{"formula": "LaAcCoAlO6", "sg": "P21/m", "case": "(11-1) surface, no spin", "xc": "r²SCAN", "remark": "may be polar", "specific surface energy [J/m²]": 1.98}
{"formula": "monoclinic Cs15CuPd8I16Cl32", "sg": "Cm", "xc": "HSEsol", "density [g/cm3]": 4.27, "E_hull (compound itself excluded from the hull) [meV/atom]": 24}
{"formula": "monoclinic K2Cu7Sn2O12", "sg": "C2/m", "case": "(001) face", "xc": "r²SCAN+U+rVV10", "specific surface energy [J/m²]": 0.40}
{"formula": "rhombohedral KPa2ScP4", "sg": "R-3m", "case": "(0001) face", "xc": "r²SCAN", "E_vac − EF [eV]": 1.65}
{"formula": "Ga2AlS4", "sg": "R-3m", "xc": "r²SCAN+rVV10", "calculated bandgap [eV]": 1.96}
{"formula": "Co5Ir2Pd8", "sg": "I4/m", "xc": "r²SCAN", "density [g/cm3]": 12.37, "E_hull (compound itself excluded from the hull) [meV/atom]": 41, "atomization energy per atom [eV per atom]": 4.69, "electronic density of states at the Fermi level N(EF) [per eV per atom]": 0.58}
{"formula": "orthorhombic ThSi", "sg": "Cmcm", "case": "(010) face", "xc": "r²SCAN", "r2SCAN molecular adsorption energy of CH4 [eV]": -0.09}
{"formula": "orthorhombic Cs2MgSe2", "sg": "Ibam", "xc": "QSGW", "calculated bandgap [eV]": 5.10}